- Bi2SeS2 (Pnma): r2SCAN+rVV10 E_f -0.4 eV per atom
- Pt7Mn (Fm-3m), (331) surface plane: DFT-r2SCAN surface energy 2.0 J/m^2